Computed values

hydroxyl-terminated MgO(111) slab with 13.1 bridging OH per nm², modified by substituting Cl for 13.1 OH per nm², surface area of 0.92 nm² per cell by r²SCAN+rVV10 (remark: a rebuilt layer, which a real surface needn't reach; from a provisional projection) → mean ICOHP per Cl–Mg bond, added Cl with 3 Mg neighbours -1.18 eV, mean ICOBI per Cl–Mg bond, added Cl with 3 Mg neighbors 0.15